DFT results

[r2SCAN] In–ZnS(001) interface: γ_int = -0.01 J m-2
[r2SCAN] Mg2La–N-terminated diamond(110) interface: γ_int = 4.26 J m-2
[r2SCAN] Hf2Au–SiGe(100) interface: γ_int = 0.32 J m-2
[r2SCAN] Rh2Si–SiGe(110) interface: γ_int = 0.40 J m-2